Calculated properties

## amorphous GaZnO_x (Ga/Zn = 2/1), random atom, defectless
r²SCAN ΔSCF results
remark: not checked against measurements; a learned potential made the glass
core-level Ga 2p binding-energy shift (relative to its element's mean in the defect-free film, mean over 16 sites): -0.05 eV
core-level Ga 2p binding-energy shift (relative to its element's mean in the defect-free film, lowest of 16 sites): -0.49 eV
core-level Ga 2p binding-energy shift (relative to its element's mean in the defect-free film, highest of 16 sites): 0.30 eV
scatter (1σ) of the core-level Ga 2p binding-energy shift (over 16 sites): 0.22 eV
core-level O 1s binding-energy shift (relative to its element's mean in the defect-free film, mean over 64 sites): 0.04 eV
core-level O 1s binding-energy shift (relative to its element's mean in the defect-free film, lowest of 64 sites): -1.05 eV

## amorphous In-Ga-Zn oxide (In:Ga:Zn = 1:3:6), Ga atom (neighbours O at 1.83, 1.88 and 1.94 Å; H at 1.57 Å; nearest metal Zn at 3.04 Å; 1.57 Å from the defect) at an O vacancy with one H 4.2 Å away (charge -1; as H on metal; the missing O was bonded to 1 Ga and 3 Zn; the metals nearest to the vacant site are Zn at 1.4 Å, Zn at 1.4 Å, Zn at 1.6 Å, Zn at 3.4 Å and Zn at 3.4 Å)
LAK ΔSCF on r²SCAN geometries results
remark: not checked against measurements; a learned potential made the glass; metals trap two of the electrons, and in HSE06 such forms are almost never as stable as charge +1; without the cell's charged background, about 0.2 eV higher per unit of positive charge
core-level Ga 2p binding-energy shift (relative to its element's mean in the defect-free film): -0.27 eV

## a-InGaZnO (In:Ga:Zn = 3:1:1), Ga atom (neighbours O at 1.81, 1.83, 1.89 and 1.91 Å; nearest metal Ga at 2.63 Å; 2.86 Å from the defect) at an O vacancy (charge +2; the missing O was bonded to 2 In, 1 Ga and 1 Zn; nearest metals Zn at 2.3 Å, In at 2.5 Å, In at 2.7 Å, Ga at 2.9 Å and In at 3.1 Å)
HSE06 ΔSCF on r²SCAN geometries results
remark: not checked against measurements; a learned potential made the glass; without the cell's charged background, about 0.2 eV higher per unit of positive charge
core-level Ga 2p binding-energy shift (relative to its element's mean in the defect-free film): 0.22 eV

## β-gallium oxide, Zn_Ga-V_O pair, charge -1, on the O site with 3 Ga at 1.84 to 1.94 Å and the Ga site with 6 O at 1.94 to 2.07 Å, atom: Ga with 3 O at 1.89 to 1.94 Å and 1 Ga at 2.49 Å, 1.6 Å from the defect
r²SCAN ΔSCF results
remark: such values missed their lab check, which had only other elements
core-level Ga 2p binding-energy shift (relative to the same site in the perfect crystal): -0.68 eV
core-level Ga 2p binding-energy shift (relative to the mean over Ga's sites in the perfect crystal): -0.64 eV
initial-state part of the Ga 2p shift (relative to the same site in the perfect crystal): -0.22 eV
final-state (screening) part of the Ga 2p shift (relative to the same site in the perfect crystal): -0.46 eV

## amorphous InGaO_x (In/Ga = 1/5), Ga atom (with a share of the trapped electrons; neighbours O at 1.90, 1.91 and 1.95 Å; nearest metal Ga at 2.50 Å; 1.36 Å from the defect) at an O vacancy (charge 0; the missing O was bonded to 3 Ga; nearest metals Ga at 1.4 Å, Ga at 1.8 Å, Ga at 2.2 Å, Ga at 3.4 Å and Ga at 3.4 Å)
HSE06 ΔSCF on r²SCAN geometries results
remark: not checked against measurements; a learned potential made the glass
core-level Ga 2p binding-energy shift (relative to its element's mean in the defect-free film): -0.47 eV

## amorphous Ga-Zn oxide (Ga:Zn = 5:1), Ga atom (neighbours O at 1.88, 1.92, 1.93, 1.94 and 1.97 Å; nearest metal Ga at 2.79 Å; 2.29 Å from the defect) at interstitial H (charge +1; as a hydroxyl; nearest metals Ga at 2.3 Å, Ga at 2.3 Å, Ga at 2.5 Å, Ga at 3.3 Å and Ga at 3.3 Å)
HSE06 ΔSCF on r²SCAN geometries results
remark: not checked against measurements; a learned potential made the glass; without the cell's charged background, about 0.2 eV higher per unit of positive charge
core-level Ga 2p binding-energy shift (relative to its element's mean in the defect-free film): 0.38 eV

## SiO2 on GaN(1-100), Ga atom (bonded to 3 N at 1.85 to 1.89 Å; 4.6 Å from the defect's centre; 1.2 Å into the GaN from the interface) at an N vacancy with added 2 H (charge +3; 0.3 Å into the amorphous SiO2 from the interface) in a stack
HSE06 ΔSCF results
remark: atoms' shifts narrowly missed their lab check; one small model of the interface; atoms move off their sites; the passivant doesn't stay bonded at the defect; a lower structure may be missing
core-level Ga 2p binding-energy shift (relative to the same atom without the defect): 2.19 eV

## a-InGaZnO (In:Ga:Zn = 3:2:1), Ga atom (with a share of the trapped electrons; neighbours O at 1.90 and 1.90 Å; nearest metal Zn at 2.55 Å; 2.42 Å from the defect) at an O vacancy holding one H (charge -1; as H on metal; the missing O was bonded to 2 In and 1 Ga; nearest metals In at 1.9 Å, In at 2.1 Å, Ga at 2.4 Å, Ga at 3.3 Å and Ga at 3.4 Å)
r²SCAN ΔSCF results
remark: not checked against measurements; a learned potential made the glass; it may ionize in a larger cell; metals trap two of the electrons, and in HSE06 such forms are almost never as stable as charge +1; without the cell's charged background, about 0.2 eV higher per unit of positive charge
core-level Ga 2p binding-energy shift (relative to its element's mean in the defect-free film): -0.40 eV

## SiO₂ on InGaZnO₄ (both amorphous), Ga atom (bonded to 5 O at 1.80 to 2.19 Å; 4.1 Å from the defect's centre; 0.9 Å into the amorphous InGaZnO4 from the interface) at C on O's site with added H (charge +7; 4.5 Å into the amorphous InGaZnO4 from the interface) in a stack
HSE06 ΔSCF results
remark: atoms' shifts narrowly missed their lab check; one small model of the interface; includes a wider rearrangement of the stack; an unsure alignment; atoms move off their sites
core-level Ga 2p binding-energy shift (relative to the same atom without the defect): 1.54 eV

## amorphous InGaO_x (In/Ga = 1/2), Ga atom (with a share of the trapped electrons; neighbours O at 1.86, 2.02 and 2.02 Å; nearest metal In at 2.64 Å; 4.79 Å from the defect) at interstitial H (charge -1; as a hydroxyl; nearest metals Ga at 2.4 Å, Ga at 2.5 Å, Ga at 2.8 Å, In at 2.9 Å and In at 3.2 Å)
LAK ΔSCF on r²SCAN geometries results
remark: not checked against measurements; a learned potential made the glass; metals trap two of the electrons, and in HSE06 such forms are almost never as stable as charge +1; includes a lasting rearrangement of the glass; without the cell's charged background, about 0.2 eV higher per unit of positive charge
core-level Ga 2p binding-energy shift (relative to its element's mean in the defect-free film): -0.08 eV

## amorphous In-Ga-Zn oxide (In:Ga:Zn = 1:4:1), Ga atom (with a share of the trapped electrons; neighbours O at 1.85, 1.91 and 1.92 Å; nearest metal Ga at 2.37 Å; 1.66 Å from the defect) at an O vacancy holding one H (charge -1; as H on metal; the missing O was bonded to 3 Ga; nearest metals Ga at 1.7 Å, Ga at 1.7 Å, Ga at 1.7 Å, Ga at 3.5 Å and Ga at 3.7 Å)
r²SCAN ΔSCF results
remark: not checked against measurements; a learned potential made the glass; metals trap two of the electrons, and in HSE06 such forms are almost never as stable as charge +1; without the cell's charged background, about 0.2 eV higher per unit of positive charge
core-level Ga 2p binding-energy shift (relative to its element's mean in the defect-free film): -0.60 eV

## Al₂SiO₅-covered GaN(0001), Ga atom (bonded to 4 N at 1.93 to 1.99 Å; 3.4 Å from the defect's centre; 4.2 Å into the GaN from the interface at the N face (000-1) of GaN) at interstitial H (charge +1; 5.4 Å into the GaN from the interface at the N face (000-1) of GaN) in a stack
HSE06 ΔSCF results
remark: atoms' shifts narrowly missed their lab check; one small model of the interface
core-level Ga 2p binding-energy shift (relative to the mean line inside the GaN without the defect): 0.50 eV